Simulation summary

Within HSE06 (relaxed in HSE06), a molecule of O$_{2}$ occupying an interstice in an amorphous oxide of In and Zn in the atomic ratio 1:1 (E$_{F}$ = E$_{CBM}$, with respect to O$_{2}$(g), site bordering a void, geometry at charge 0: spin-triplet O$_{2}$, both O atoms without metal bonds) (remark: a learned potential made the glass; not checked against measurements, and a related check on crystals missed; without dispersion; one site in one model) is found to have a formation energy (charge 0) of 2.61 eV and a formation energy (charge -2) of 0.48 eV. Ni/Si-terminated NiSi(111) with adsorbed SiH$_{3}$SiHSiH$_{3}$ was studied in r2SCAN+rVV10//rev-vdW-DF2 (remark: the same calculation in rev-vdW-DF2 missed its lab check), where its formation energy (against SiH4(g) and H2(g)) equals -1.23 eV. an interstitial O2 molecule in amorphous In-Ga-Zn oxide (In:Ga:Zn = 2:3:1) (at a site beside a void where it rests at charge 0 as a triplet O2 molecule, with O bonded to no metal, and O bonded to no metal, Fermi level at the conduction band minimum, against O2 gas) was studied in HSE06 (relaxed in HSE06) (remark: a learned potential made the glass; not checked against measurements, and a related check on crystals missed; without dispersion; one site in one model), where its formation energy (charge 0) equals 1.29 eV, its formation energy (charge -1) equals 0.66 eV and its formation energy (charge -2) equals -0.04 eV. Within r2SCAN+rVV10//rev-vdW-DF2, CH$_{2}$C(O)CH$_{2}$O adsorbed on the Cu (111) facet (remark: the same calculation in rev-vdW-DF2 missed its lab check) is found to have a formation energy (against CH4(g), H2O(g) and H2(g)) of 3.98 eV. OH adsorbed on Si-terminated Mo3Si(110) was studied in rev-vdW-DF2 (remark: this method missed its lab check), where its formation energy (against H2O(g) and H2(g)) equals -0.79 eV. Mo(PF$_{2}$) adsorbed on the Mo (110) facet was studied in rev-vdW-DF2 (remark: this method missed its lab check; some starts fell apart, so it may be short-lived), where its formation energy (against Mo(s), HF(g), PH3(g) and H2(g)) equals -1.47 eV. Within r2SCAN+rVV10//rev-vdW-DF2, acac adsorbed on Co/Si-terminated CoSi(100) precovered with 15.4 Si per nm² (1.56 nm² cell, acac: acetylacetonate) (remark: the same calculation in rev-vdW-DF2 missed its lab check on clean surfaces; the surface itself rearranges; an adsorbed state may be short-lived; the layer is metastable; the slab's lower magnetic state isn't used) is found to have a formation energy (against CH4(g), H2O(g) and H2(g)) of 4.31 eV. surface-bound CH$_{2}$CHCH on aluminum-terminated RuAl(100) was studied in RPBE//rev-vdW-DF2 (remark: the same calculation in rev-vdW-DF2 missed its lab check), where its formation energy (against CH4(g) and H2(g)) equals 3.68 eV. Within rev-vdW-DF2, CH3CNHCH adsorbed on Ir(111) (remark: this method missed its lab check) is found to have a formation energy (against CH4(g), NH3(g) and H2(g)) of 1.95 eV. Within DFT-r2SCAN, near-interface oxygen vacancy in a-HfO$_{2}$/a-In$_{3}$GaZn$_{2}$O$_{8}$ (4-coordinated site (all Hf) in a-HfO$_{2}$, 5.5 Å away from interface 1, E$_{F}$ at the top of the a-In$_{3}$GaZn$_{2}$O$_{8}$ valence band, μ set by molecular O$_{2}$) (remark: one site in one model; a nearby site is lower; a lower state of another sort isn't counted; a lower structure may be missing; not checked against measurements) is found to have a formation energy (charge +2) of 1.57 eV. cyclo[CCHCHCHCH]* on Hf/N-terminated HfN(100) was studied in rev-vdW-DF2 (remark: this method missed its lab check; the program warned about an electronic state), where its formation energy (against CH4(g) and H2(g)) equals 4.76 eV. an interstitial O2 molecule in amorphous InGaZnO4 of low density (5.24 g/cm³) (at a site beside a void where it rests at charge 0 as a triplet O2 molecule, with O bonded to no metal, and O bonded to no metal, Fermi level at the conduction band minimum, against O2 gas) was studied in DFT-r2SCAN (remark: a learned potential made the glass; not checked against measurements, and a related check on crystals missed; without dispersion; one site in one model), where its formation energy (charge 0) equals -0.11 eV, its formation energy (charge -1) equals -0.26 eV and its formation energy (charge -2) equals -0.30 eV. Within DFT-HSE06, a molecule of O$_{2}$ occupying an interstice in an amorphous oxide of Ga and Zn in the atomic ratio 2:1 (at a site beside a void where it rests at charge 0 as a triplet O2 molecule, with O bonded to Zn at 2.34 Å, Zn at 2.48 Å, and O bonded to Zn at 2.37 Å, Fermi level at the conduction band minimum, against O2 gas) (remark: a learned potential made the glass; not checked against measurements, and a related check on crystals missed; without dispersion; one site in one model; includes a lasting rearrangement of the glass) is found to have a formation energy (charge 0) of 1.15 eV, a formation energy (charge -1) of -0.46 eV and a formation energy (charge -2) of -1.21 eV. Within DFT-HSE06, near-interface oxygen vacancy in a-HfO$_{2}$/a-InGaZn$_{4}$O$_{7}$ (with the Fermi level at the a-InGaZn$_{4}$O$_{7}$ VBM and O$_{2}$ molecules as reference state, 4.0 Å into a-InGaZn$_{4}$O$_{7}$ from interface 1, bonds to 1 indium and 3 zinc) (remark: one site in one model; not converged with the cell's size; not checked against measurements) is found to have a formation energy (charge 0) of 3.38 eV. Within HISS, a peroxo species hosting self-trapped holes (charge state +2) in amorphous In-Ga-Zn-O (cation composition 10:1:1) (average over VBM sites, E$_{F}$ at the CBM, referenced to the pristine film) (remark: a learned potential made the glass; not checked against measurements, and a related check on crystals missed) is found to have a formation energy (charge +2) of 3.18 eV. Within optB88-vdW//rev-vdW-DF2, CCHCHCCHC adsorbate on the silicon-terminated (111) face of TiSi$_{2}$ in the C54 structure (remark: the same calculation in rev-vdW-DF2 missed its lab check; the surface itself rearranges) is found to have a formation energy (against CH4(g) and H2(g)) of 7.45 eV. Within DFT-r2SCAN, a molecule of O$_{2}$ occupying an interstice in an amorphous oxide of In and Zn in the atomic ratio 1:5 (at a site beside a void where it rests at charge 0 as a triplet O2 molecule, with O bonded to Zn at 2.27 Å, and O bonded to Zn at 2.34 Å, Zn at 2.50 Å, Fermi level at the conduction band minimum, against O2 gas) (remark: a learned potential made the glass; not checked against measurements, and a related check on crystals missed; without dispersion; one site in one model; in a larger cell the conduction band may take its electrons) is found to have a formation energy (charge -2) of 0.07 eV. surface-bound CH$_{3}$CHCHN(CH$_{2}$)CH$_{2}$ on silicon-terminated NiSi$_{2}$(111) was studied in rev-vdW-DF2 (remark: this method missed its lab check), where its formation energy (against CH4(g), NH3(g) and H2(g)) equals 4.04 eV. Within RPBE//rev-vdW-DF2, surface-bound Si$_{2}$ on silicon-terminated NbSi$_{2}$(10$\bar{1}$2) (remark: the same calculation in rev-vdW-DF2 missed its lab check) is found to have a formation energy (against SiH4(g) and H2(g)) of -0.55 eV. Within RPBE//rev-vdW-DF2, CH3C(CH)OH adsorbed on Rh(111) (remark: the same calculation in rev-vdW-DF2 missed its lab check) is found to have a formation energy (against CH4(g), H2O(g) and H2(g)) of 3.90 eV. Al(C5H7O2)(CH$_{3}$) adsorbed on Ru(10$\bar{1}$5) (acac: acetylacetonate) was studied in optB88-vdW//rev-vdW-DF2 (remark: the same calculation in rev-vdW-DF2 missed its lab check; some starts fell apart, so it may be short-lived), where its formation energy (against Al(s), CH4(g), H2O(g) and H2(g)) equals 0.94 eV. SiH$_{2}$ adsorbed on the Ni (111) facet was studied in rev-vdW-DF2 (remark: this method missed its lab check), where its formation energy (against SiH4(g) and H2(g)) equals -1.43 eV. Within DFT-r2SCAN, a Si vacancy near the interface of HfO2/SiO2 on Si0.75Ge0.25(001) strained to Si (1.7 Å into the Si0.75Ge0.25 from interface 1, the upper (001) face of Si0.75Ge0.25 against SiO2, at a site bonded to 1 Ge + 3 Si, Fermi level at the VBM of Si0.75Ge0.25, against Si) (remark: one site in one model; not checked against measurements) is found to have a formation energy (charge +1) of 3.66 eV. Within DFT-r2SCAN, a substitutional fluorine impurity (F_O) in amorphous In-Ga-Zn-O of composition In:Ga:Zn = 3:2:1 (O site with Zn–O = 2.01 Å and In–O = 2.04, 2.10 Å before defect formation, E$_{F}$ = E$_{CBM}$, chemical potentials from ½F$_{2}$ and ½O$_{2}$) (remark: a learned potential made the glass; not checked against measurements; one site in one model; in a larger cell the conduction band may take its electrons) is found to have a formation energy (charge -1) of -0.08 eV.